| Crystal | Space group | Case | Theory | Result |
|---|---|---|---|---|
| GeNiV(001) | Pnma, No. 62 | d_slab = 3.5 Å | r²SCAN | D(E) averaged from about 0.2 eV below to about 0.2 eV above EF 0.883 states/eV per atom |
| gadolinium chromate(V) zircon(110) | - | d_slab = 7.6 Å | HSE06 | D(E) averaged from about 0.2 eV below to about 0.2 eV above EF 0.267 states/eV per atom; spin polarisation near the Fermi level 100 %; largest single-site spin moment (m_max) 6.953 μB |
| InLaZn2 | - | (001)-oriented slab, thickness ≈ 8 Å, indices referred to the ordered cell | BEEF-vdW | D(E) averaged from about 0.2 eV below to about 0.2 eV above EF 0.658 states/eV per atom |
| Cu4Pt(001) | I4/m, No. 87 | d_slab = 5.5 Å | optB88-vdW | D(E) averaged from about 0.2 eV below to about 0.2 eV above EF 0.345 states/eV per atom |